We ran HSE06 hybrid DFT on a neutral Mo vacancy (next to 4 Se and 2 Te) in TaMoSe3Te in Pmm2 (24-atom cell) (remark: doubtful: the cells may differ in a second way, such as a distortion that only some of them made, so their differences needn't come from the stated change) and found that its density of states within about 0.4 eV of the Fermi level is 0.302 states/eV per atom.
We ran vdW-DF2 on B at the C position (site 7 of 7) in Hf2Ta4NbC7 in I4mm, No. 107 (14.3% B doping) and found that its density of states within about 0.4 eV of the Fermi level is 0.317 states/eV per atom.
We ran DFT (PBEsol) on Sr2Ni4Ga3Sn in C222, No. 21 and found that its density of states within about 0.4 eV of the Fermi level is 0.593 states/eV per atom.
When the neutral N vacancy (site 2 of 3) in MgTi4N5 in Immm, No. 71 (supercell of 50 atoms) is calculated with r2SCAN meta-GGA, the density of states within about 0.4 eV of the Fermi level is 0.320 states/eV per atom.
We ran DFT (PBEsol) on Cd at the Ag position in SrPtAgGa2 in Cmme, No. 67 (1 in every 6 substituted) and found that its density of states within about 0.4 eV of the Fermi level is 0.510 states/eV per atom.
When W substituting for Hf in HfCo2Ga in P63/mmc (25% W) is calculated with r2SCAN+rVV10, the density of states within about 0.4 eV of the Fermi level is 0.980 states/eV per atom.
When NiSb2 in Pa-3 is calculated with r2SCAN+rVV10, the density of states within about 0.4 eV of the Fermi level is 0.320 states/eV per atom.
We ran HSE06 hybrid DFT on the neutral Pt vacancy (next to 8 Al and 2 Cu) in RuPt2CuAl8 in P422, No. 89 (supercell of 24 atoms) and found that its density of states within about 0.4 eV of the Fermi level is 0.344 states/eV per atom.
When P substituting for C (site 1 of 2) in GeSiC in Cm (1 in 12) is calculated with HSE06 hybrid DFT, the density of states within about 0.4 eV of the Fermi level is 0.103 states/eV per atom.
When a neutral Bi vacancy (next to 8 Bi and 4 La) in CaLaBi6 in P4/mmm (32-atom cell) is calculated with HSE03, the density of states within about 0.4 eV of the Fermi level is 0.521 states/eV per atom.
When Si at the Ge position (site 1 of 3) in La2Cu3MnGe4 in C222, No. 21 (1 in every 12 substituted) is calculated with HSE06 hybrid DFT, the density of states within about 0.4 eV of the Fermi level is 0.220 states/eV per atom, the spin polarisation near the Fermi level is 18.40 %, the net spin moment of the cell is 12.58 μB and the largest spin moment on one atom is 4.208 μB.
We ran r2SCAN meta-GGA on BaZnSi in P63/mmc, No. 194 and found that its density of states within about 0.4 eV of the Fermi level is 0.309 states/eV per atom.